{"compound": "SnSi2C3", "space_group": "I-4m2", "system": "-1.2% biaxial strain in the (001) plane", "method": "MACE-MPA-0+D3(BJ) (machine-learned potential)", "strain energy [meV/atom]": 2.925, "mean in-plane stress σ∥ (positive = tensile) [GPa]": -3.312}
{"compound": "tetragonal ordered Sn0.25Si0.25Ge0.5", "space_group": "P-4m2", "system": "under uniaxial strain of +3.6% in the [001] direction, other dimensions fixed", "method": "DFT (r2SCAN)", "remark": "doubtful: so small a gap may close between the k-points", "computed band gap Eg [eV]": 0.08}